WAlGe (space group #22) by DFT (r2SCAN) => interband ε2 (3 eV) 15, interband ε2 (5 eV) 19
BaZn₂GaAl (space group #107) by DFT (r2SCAN) => interband ε2 (3 eV) 15, interband ε2 (5 eV) 4.3
CaPt₂Cu₃ (space group #191) by DFT (r2SCAN) => interband ε2 (0.5 eV) 55, interband ε2 (0.75 eV) 52, interband ε2 (1 eV) 21, interband ε2 (1.25 eV) 17, interband ε2 (1.5 eV) 18, interband ε2 (2 eV) 13
Zr₃Ag₂Ga₄ (space group #12) by DFT (r2SCAN) => interband ε2 (3 eV) 16, interband ε2 (5 eV) 11
Eu₃Pt₇B₂ (space group #166) by DFT (r2SCAN) => interband ε2 (3 eV) 11, interband ε2 (5 eV) 6.4
V2MnRh (space group P4/mmm) by DFT (r2SCAN) => interband ε2 (0.5 eV) 79, interband ε2 (0.75 eV) 50, interband ε2 (1 eV) 39, interband ε2 (1.25 eV) 31, interband ε2 (1.5 eV) 28, interband ε2 (2 eV) 23
Ca2HfPt4Ga3 (space group P-4m2) by DFT (r2SCAN) => interband ε2 (3 eV) 8.9, interband ε2 (5 eV) 7.0
CaMg₅Sn₂ (space group #71) by DFT (r2SCAN) => interband ε2 (0.5 eV) 21, interband ε2 (0.75 eV) 25, interband ε2 (1 eV) 22, interband ε2 (1.25 eV) 18, interband ε2 (1.5 eV) 24, interband ε2 (2 eV) 30
Pt₃Ge (space group #63) by DFT (r2SCAN) => interband ε2 (0.5 eV) 76, interband ε2 (0.75 eV) 64, interband ε2 (1 eV) 61, interband ε2 (1.25 eV) 39, interband ε2 (1.5 eV) 28, interband ε2 (2 eV) 21
LaIrZnGe₂ (space group #119) by DFT (r2SCAN) => interband ε2 (3 eV) 11, interband ε2 (5 eV) 11
Y₂IrAgAl₄ (space group #38) by DFT (r2SCAN) => interband ε2 (0.5 eV) 42, interband ε2 (0.75 eV) 28, interband ε2 (1 eV) 21, interband ε2 (1.25 eV) 25, interband ε2 (1.5 eV) 23, interband ε2 (2 eV) 21
Ta5Al4 (space group P63/mcm) by DFT (r2SCAN) => interband ε2 (3 eV) 17, interband ε2 (5 eV) 10
Ti₃Ta₂Nb₂ (space group #12) by DFT (r2SCAN) => interband ε2 (0.5 eV) 105, interband ε2 (0.75 eV) 60, interband ε2 (1 eV) 39, interband ε2 (1.25 eV) 31, interband ε2 (1.5 eV) 18, interband ε2 (2 eV) 11
CaNi₂Si₂ (space group #139) by DFT (r2SCAN) => interband ε2 (0.5 eV) 58, interband ε2 (0.75 eV) 38, interband ε2 (1 eV) 24, interband ε2 (1.25 eV) 15, interband ε2 (1.5 eV) 10, interband ε2 (2 eV) 7.9
BaCa₂MgAu₄ (space group #166) by DFT (r2SCAN) => interband ε2 (0.5 eV) 43, interband ε2 (0.75 eV) 37, interband ε2 (1 eV) 44, interband ε2 (1.25 eV) 36, interband ε2 (1.5 eV) 21, interband ε2 (2 eV) 11
Ba₃Al₂SnSi (space group #44) by DFT (r2SCAN) => interband ε2 (3 eV) 13, interband ε2 (5 eV) 5.5
HfRh₂Au (space group #123) by DFT (r2SCAN) => interband ε2 (3 eV) 28, interband ε2 (5 eV) 10
Y₂Ni₆B (space group #166) by DFT (r2SCAN) => interband ε2 (0.5 eV) 77, interband ε2 (0.75 eV) 37, interband ε2 (1 eV) 31, interband ε2 (1.25 eV) 27, interband ε2 (1.5 eV) 28, interband ε2 (2 eV) 27
YAu4Sn (space group P6/mmm) by DFT (r2SCAN) => interband ε2 (3 eV) 6.0, interband ε2 (5 eV) 7.5
Au2GaSn (space group Pmmn) by DFT (r2SCAN) => interband ε2 (3 eV) 9.2, interband ε2 (5 eV) 3.8
Ba2SrSn2As4 (space group C2/m) by r2SCAN+rVV10 => interband ε2 (3 eV) 12, interband ε2 (5 eV) 9.0
Hf₄In₅Ga₂ (space group #10) by DFT (r2SCAN) => interband ε2 (0.5 eV) 34, interband ε2 (0.75 eV) 28, interband ε2 (1 eV) 40, interband ε2 (1.25 eV) 40, interband ε2 (1.5 eV) 32, interband ε2 (2 eV) 24
Ta5AlB2 (space group I4/mcm) by DFT (r2SCAN) => interband ε2 (3 eV) 14, interband ε2 (5 eV) 11
TaPtSi (space group #62) by DFT (r2SCAN) => interband ε2 (0.5 eV) 53, interband ε2 (0.75 eV) 23, interband ε2 (1 eV) 20, interband ε2 (1.25 eV) 18, interband ε2 (1.5 eV) 23, interband ε2 (2 eV) 19
YSc₂Se₃ (space group #71) by DFT (r2SCAN) => interband ε2 (0.5 eV) 75, interband ε2 (0.75 eV) 21, interband ε2 (1 eV) 8.3, interband ε2 (1.25 eV) 5.0, interband ε2 (1.5 eV) 3.7, interband ε2 (2 eV) 2.9
LaY5Al4 (space group P4/mmm) by DFT (r2SCAN) => interband ε2 (0.5 eV) 42, interband ε2 (0.75 eV) 32, interband ε2 (1 eV) 32, interband ε2 (1.25 eV) 33, interband ε2 (1.5 eV) 35, interband ε2 (2 eV) 27
CoNiZn₂ (space group #123) by DFT (r2SCAN) => interband ε2 (0.5 eV) 32, interband ε2 (0.75 eV) 28, interband ε2 (1 eV) 25, interband ε2 (1.25 eV) 21, interband ε2 (1.5 eV) 19, interband ε2 (2 eV) 18
TaWMoMn (space group #216) by DFT (r2SCAN) => interband ε2 (0.5 eV) 75, interband ε2 (0.75 eV) 26, interband ε2 (1 eV) 26, interband ε2 (1.25 eV) 49, interband ε2 (1.5 eV) 64, interband ε2 (2 eV) 39
NiIr₃ (space group #44) by DFT (r2SCAN) => interband ε2 (0.5 eV) 152, interband ε2 (0.75 eV) 93, interband ε2 (1 eV) 64, interband ε2 (1.25 eV) 49, interband ε2 (1.5 eV) 43, interband ε2 (2 eV) 36
MoPd4Au (space group Pmmm) by DFT (r2SCAN) => interband ε2 (3 eV) 17, interband ε2 (5 eV) 5.6
EuOsRhSi₂ (space group #119) by DFT (r2SCAN) => interband ε2 (3 eV) 10, interband ε2 (5 eV) 6.9
Ti2TaZn (space group P4/mmm) by DFT (r2SCAN) => interband ε2 (0.5 eV) 61, interband ε2 (0.75 eV) 71, interband ε2 (1 eV) 52, interband ε2 (1.25 eV) 38, interband ε2 (1.5 eV) 27, interband ε2 (2 eV) 20